Ru$_2$BaBP [I4mm] was studied in r2SCAN, where its volume per atom equals 18.8 Å^3/atom.
Within r²SCAN+D3(BJ)-ATM, the (100) surface of Y2InSn2 [P4/mbm] (15.4 Å film) is found to have a work function φ of 3.39 eV.
the sodium vanadium telluride Na$_3$VTe$_4$ [R3m] was studied in HSE06, where its volume per atom equals 30.9 Å^3/atom.
A (0 0 1)-oriented surface of yttrium gallium nitride Y$_4$Ga$_2$N [I4/mmm] (film thickness 22.3 Å) was studied in PBEsol, where its work function φ equals 2.82 eV.
Within HSE06, SbScO$_3$ [R3m] is found to have an arithmetic mean of the Voigt and Reuss shear moduli of 36.12 GPa, a Hill Young's modulus E$_H$ of 95.08 GPa, an elastic stiffness c11 of 185.2 GPa, an elastic stiffness c12 of 93.52 GPa, an elastic stiffness c13 of 40.88 GPa and an elastic stiffness c33 of 106.8 GPa.
Within PBEsol, neutral v$_{Zn}$ (next to 2 Ni and 9 Zn) in NiZn$_6$ intermetallic [Cmcm] (Ni-rich case, periodic cell with 28 atoms) is found to have a defect formation energy of 0.86 eV.
A (1 1 0)-oriented surface of sodium lead iridium hydride NaPbIrH$_6$ [F$\bar{4}$3m] (film thickness 5.2 Å) was studied in HSE06, where its vertical distance between the film's topmost and bottommost nuclei equals 4.474 Å and its minimum atomic pair distance r$_{min}$ equals 1.642 Å.
A neutral K vacancy in K2ZnTe2 [C2/c] (30-atom cell, from the pure elements) was studied in HSE06 (remark: doubtful: it includes the strain energy of another functional's geometry), where its defect formation energy equals 3.25 eV.
AgSeO3 [P-1] was studied in rev-vdW-DF2, where its a-axis length equals 3.781 Å, its b-axis length equals 5.847 Å, its lattice constant c equals 7.825 Å, its density equals 4.829 g/cc, its ⟨d$_{NN}$⟩ equals 1.826 Å and its average spacing between neighboring layers equals 7.326 Å.
A (1 1 0)-oriented surface of Mn$_3$FeNi$_2$ intermetallic [P4/mmm] (film thickness 6.0 Å) was studied in PET-OMat-S (machine-learned potential), where its surface energy σ equals 1.98 J/m².
Within HSE06, the (001) surface of RbMnO4 [Pnma] (11.4 Å film) is found to have an EA of 4.91 eV.
ScZrZn$_2$ intermetallic [Fm$\bar{3}$m] was studied in HSE06, where its density of states within about 0.4 eV of the Fermi energy equals 0.587 states/eV per atom.
Neutral v$_{Ga}$ (site 2 of 5) in Ga$_5$N$_4$P [R3m] (30 atoms/cell) was studied in LDA, where its density of states within about 0.4 eV of the Fermi energy equals 0.267 states/eV per atom.
Within r2SCAN, Sn$_{Ti}$ (14-fold site) in omega-titanium (1 out of 36) is found to have a substitution energy of -0.97 eV.
Within r²SCAN+rVV10, Ca2MnI6 [P-31m] is found to have a volume per atom of 38.1 Å^3/atom.
Within PET-OMat-S (machine-learned potential), a neutral As vacancy (site 1 of 2) in Al2AsSb [P3m1] (32-atom cell, from the pure elements) is found to have a defect formation energy of 3.58 eV.
Within PET-OMat-S (machine-learned potential), RuCo$_5$Ni intermetallic [R3m] is found to have a bulk modulus of 186 GPa.
Within PBEsol, AgBSe$_2$ [I$\bar{4}$2d] is found to have a volume per atom of 18.6 Å^3/atom.
Within SevenNet-0 (machine-learned potential), SrCaHfBiO6 [Cm] (remark: doubtful: the cell and its end members may not have kept one structure) is found to have a mixing energy relative to Ca$_2$HfBiO$_6$ and Sr$_2$HfBiO$_6$ in the C2/m structure of 3.822 meV per atom.
Neutral v$_{S}$ (site 4 of 4) in indium gallium sulfide In$_3$Ga$_3$S$_8$ [Imm2] (28-atom supercell, referenced to the pure elements) was studied in HSE06 (remark: doubtful: it includes the strain energy of another functional's geometry), where its defect formation energy equals 1.35 eV.
Nb$_2$SbO$_7$F [Cmmm] was studied in SevenNet-0+D3(BJ) (machine-learned potential), where its formation enthalpy equals -2.25 eV atom⁻¹.
RbLiCdS2 [F222] was studied in HSE06, where its calculated VBM–CBM gap equals 3.05 eV.
AlIn$_3$P$_2$SbAs [Cm] was studied in LDA (remark: doubtful: the gap is so narrow that the bands may be inverted), where its hole eff. mass (directional harmonic avg.) equals 0.106 m_0.
Ag$_2$BaSiSe$_2$Te$_2$(1 0 0) [C2] (film thickness 14.7 Å) was studied in LDA (remark: doubtful: the cells may differ in a second way, such as a distortion that only some of them made, so their differences needn't come from the stated change), where its E$_{vac}$ − E$_{VBM}$ equals 5.23 eV.
P$_{Zn}$ in LiNbO3-type zinc metastannate (1 out of 8) was studied in r2SCAN, where its substitution energy equals 3.54 eV.
Within PBEsol, a neutral C vacancy (next to 6 Ti) in Ta2Ti3C5 [R-3m] (40-atom cell) is found to have a density of states within about 0.4 eV of the Fermi energy of 0.282 states/eV per atom.
Neutral Ir$_{Ga}$ (12-fold site) in ZrIrGa$_5$ intermetallic [P4/mmm] (28 atoms/cell) was studied in mBEEF, where its density of states within about 0.4 eV of the Fermi energy equals 0.284 states/eV per atom.
Within B3LYP, Rh$_{Ge}$ (site 2 of 2) in germanium diselenide (GeSe$_2$) [Fdd2] (1 out of 12) is found to have a calculated largest gap near E$_F$ of 1.442 eV, a calculated gap between the highest occupied and lowest unoccupied levels of 1.442 eV, a total spin magnetic moment of the cell of 1 μB and a maximum site-projected spin moment of 0.416 μB. Experiment gives undoped GeSe2 (amorphous) an optical gap of 2.2 eV (optical absorption).
Neutral v$_{P}$ (next to 4 Co and 2 Ni) in cobalt nickel phosphide Co$_3$NiP$_4$ [Pm] (32 atoms/cell) was studied in SOGGA, where its density of states within about 0.4 eV of the Fermi energy equals 0.495 states/eV per atom.
Within AM05, a neutral Al vacancy in CaIrGaAl [R3m] (52-atom cell, from the pure elements) (remark: doubtful: it includes the strain energy of another functional's geometry) is found to have a defect formation energy of 2.39 eV.
the lanthanum bismuth nitride La$_7$Bi$_3$N$_2$ [I4/mmm] was studied in r2SCAN, where its density of states within about 0.4 eV of the Fermi energy equals 0.759 states/eV per atom.
the barium silver arsenide BaAg$_4$As$_2$ [P4$_2$/mnm] was studied in HSE06, where its calculated VBM–CBM gap equals 0.00 eV.